First-principles data

Q: What does r2SCAN+rVV10 with HSE06 band edges give for a ruthenium (10-11) (P6₃/mmc)/thallium chloride (110) (Pm-3m) stack (remark: this method failed a lab check: a barrier's change between two metals on one substrate)?
A: The n-SBH is 0.501 eV and the p-SBH is 1.76 eV.

Task: estimate the r2SCAN with HSE06 band edges result for cadmium selenide (0001) with a tungsten overlayer (remark: this method failed a lab check: a barrier's change between two contacts on one III–V crystal; this method failed a lab check: a barrier's change between two nitrides or other such compounds on Si or Ge).
Answer: n-SBH -0.602 eV and p-SBH 2.02 eV

Task: estimate the r2SCAN+rVV10 with HSE06 band edges result for a silver subfluoride (10-10) (P-3m1)/zinc fluoride (110) (P4₂/mnm) stack, coincidence cell 2 (remark: this method failed a lab check: a barrier's change between two metals on one substrate).
Answer: n-SBH 1.46 eV and p-SBH 4.69 eV

Task: estimate the r2SCAN+rVV10 with HSE06 band edges result for Pm-3m TiIr3(100) on P-62m CaP(10-10) (remark: this method failed a lab check: a barrier's change between two metals on one substrate).
Answer: n-SBH 0.244 eV and p-SBH 0.783 eV

Task: estimate the r2SCAN+rVV10 with HSE06 band edges result for a molybdenum (110) (Im-3m)/hafnium oxide (10-1) (P2₁/c) stack (remark: this method failed a lab check: a barrier's change between two metals on one substrate).
Answer: n-SBH 1.78 eV and p-SBH 3.89 eV

Q: What does r2SCAN+rVV10 with HSE06 band edges give for an aluminum (100) (Fm-3m)/zirconium silicate (110) (I4₁/amd) stack (remark: this method failed a lab check: a barrier's change between two metals on one substrate)?
A: The n-SBH is 1.27 eV and the p-SBH is 5.22 eV.

Q: What does r2SCAN+rVV10 with HSE06 band edges give for a titanium monosilicide (001) (Pnma)/boron nitride (110) (F-43m) stack (remark: this method failed a lab check: a barrier's change between two metals on one substrate)?
A: The n-SBH is 2.97 eV and the p-SBH is 2.82 eV.

Task: estimate the r2SCAN with HSE06 band edges result for zinc selenide (001) with an Y₃Ge₅ overlayer (remark: this method failed a lab check: a barrier's change between two contacts on one III–V crystal; this method failed a lab check: a barrier's change between two nitrides or other such compounds on Si or Ge).
Answer: n-SBH 1.09 eV and p-SBH 1.21 eV

Q: What does r2SCAN+rVV10 with HSE06 band edges give for a ThNi₂ (0001) (P6/mmm)/calcium oxide (100) (Fm-3m) stack (remark: this method failed a lab check: a barrier's change between two metals on one substrate)?
A: The n-SBH is 2.40 eV and the p-SBH is 2.91 eV.

Task: estimate the r2SCAN+rVV10 with HSE06 band edges result for Pmmn CuTe(001) on Fm-3m NaCl(100) (remark: this method failed a lab check: a barrier's change between two metals on one substrate).
Answer: n-SBH 3.74 eV and p-SBH 2.95 eV

Task: estimate the r2SCAN+rVV10 with HSE06 band edges result for a copper (111) (Fm-3m)/calcium fluoride (111) (Fm-3m) stack (remark: this method failed a lab check: a barrier's change between two metals on one substrate).
Answer: n-SBH 3.88 eV and p-SBH 5.61 eV

Q: What does r2SCAN+rVV10 with HSE06 band edges give for a LiPb (11-20) (R-3m)/boron nitride (0001) (P6₃/mmc) stack (remark: this method failed a lab check: a barrier's change between two metals on one substrate)?
A: The n-SBH is 2.31 eV and the p-SBH is 3.21 eV.